[r2SCAN+rVV10] K2Bi8Se13 (space group C2/m): net magnetic moment μ = 0.00 μ_B/atom
[r2SCAN] Ca2Zn5Si (space group Cmcm), (010) surface: E_vac − EF = 3.25 eV
[r2SCAN] GaGeHf (space group Cmcm): cell volume per atom = 17.6 A^3/atom
[rev-vdW-DF2] BrFSn (space group P4/nmm): theoretical density = 5.57 g/cm3, energy relative to competing phases = 7 meV atom⁻¹